DFT results

D019 Ti3In, (0001) surface plane, 9.5 Å thick; GGA-PBE; electron work function: 4.23 eV
WCr3O8 (space group Cmmm), neutral missing Cr atom (v_Cr) (site 1 of 2), 24 atoms/cell; GGA-PBEsol (remark: doubtful: the average over energy may be far from the value at the Fermi level itself, and can even change the other way); spin polarization P close to the Fermi level: 83.01 %
NiAlO3 (space group R-3); GGA-PBEsol; magnetic moment: 0.20 μB per atom
antimony telluride (Sb2Te3) (space group R-3m), nanosheet, 3 layers thick; LDA; calculated E_gap: 0.24 eV; vs measured: bulk Sb2Te3 (tetradymite, R-3m): band gap = 0.3 eV (298 K)